Computed values

Q: What does PET-OMat-S (machine-learned potential) give for a (100) slab of MnFe$_2$B in I$\bar{4}$, #82 (8.3-Å-thick slab)?
A: The γ$_{surf}$ is 2.78 J/m².

Q: What does WC give for a (110) slab of Sr$_2$Au$_2$Bi in Cmmm, #65 (13.5-Å-thick slab) (remark: doubtful: it includes the strain energy of another functional's geometry)?
A: The γ$_{surf}$ is 0.85 J/m².

Task: estimate the r²SCAN result for the (110) surface of Y2CuGa in Fm-3m (7.4 Å film).
Answer: γ$_{surf}$ 1.15 J/m²

Q: What does TPSS give for a (110) slab of KAuC$_2$ in P4/mmm, #123 (12.0-Å-thick slab) (remark: doubtful: it includes the strain energy of another functional's geometry)?
A: The γ$_{surf}$ is 0.11 J/m².

Task: estimate the MACE-MPA-0 (machine-learned potential) result for the (11-20) surface of IrCu3 in R-3m (3.9 Å film).
Answer: γ$_{surf}$ 1.83 J/m²

Task: estimate the GGA-PBEsol result for a (010) slab of LaPTe in Pnma, #62 (4.0-Å-thick slab).
Answer: γ$_{surf}$ 0.68 J/m²

Task: estimate the HSE result for the (100) surface of InAu5Sb2 in P21/m (9.7 Å film) (remark: doubtful: it includes the strain energy of another functional's geometry).
Answer: γ$_{surf}$ 0.35 J/m²

Q: What does HSE12s give for a (10$\bar{1}$0) slab of Hf$_6$AgSb$_2$ in P$\bar{6}$2m, #189 (6.7-Å-thick slab) (remark: doubtful: it includes the strain energy of another functional's geometry)?
A: The γ$_{surf}$ is 1.80 J/m².

Q: What does GGA-PBEsol give for the (100) surface of BaAu2InSn in I-4m2 (4.6 Å film)?
A: The γ$_{surf}$ is 0.72 J/m².

Q: What does LDA give for a (100) slab of InAl$_2$NP$_2$ in Imm2, #44 (5.6-Å-thick slab) (remark: doubtful: it includes the strain energy of another functional's geometry)?
A: The γ$_{surf}$ is 1.15 J/m².

Task: estimate the LDA result for a (010) slab of CsHgFCl$_2$ in P2$_1$/m, #11 (9.0-Å-thick slab) (remark: doubtful: it includes the strain energy of another functional's geometry).
Answer: γ$_{surf}$ 0.24 J/m²

Task: estimate the r²SCAN result for a (010) slab of SrAgCrTe$_3$ in P2$_1$/m, #11 (8.4-Å-thick slab).
Answer: γ$_{surf}$ 0.52 J/m²